Computed values

RhIn3 [P42/mnm], r²SCAN geometry
functional: HSE06 + Boltzmann transport with a constant mean free path
remark: the same calculation in r2SCAN missed its lab check
Hall carrier density at 295 K from the absolute value of the average Hall coefficient: 2.82 ×10²² cm⁻³
Hall mobility per nm of mean free path at 295 K: 0.524 cm²/(V s)

O at the Σ13 (431)[-111] symmetric tilt grain boundary in bcc Mo, 0.99 solute atoms per nm²
functional: r²SCAN
remark: this method missed its lab check
strongest-binding-site segregation energy, relative to the most stable site in bulk Mo (negative if bound): -2.27 eV

LaBi [Fm-3m], r2SCAN structure
functional: PBEsol
remark: without dispersion, so weakly bound layers or chains may lie too far apart
average Fermi velocity: 4.93 ×10⁵ m/s

aqueous half-reaction [Ti(OH)(H2O)5]³⁺ + e⁻ ⇌ [Ti(OH)(H2O)5]²⁺
functional: r2SCAN-D4/SMD//B3LYP-D4 with no outer waters and a literature proton hydration energy
remark: the same calculation in ωB97M-V/SMD missed its lab check; the method's mean absolute error on like measurements is 0.26 V
standard redox potential (vs. SHE): 0.72 V